Simulation summary

N grain-boundary diffusion in bcc Mo, Σ9 (221)/[1-10] symmetric tilt boundary; RPBE (remark: the same calculation in r2SCAN missed its lab check); segregation energy from its most stable site in bulk Mo (negative if bound) -2.21 eV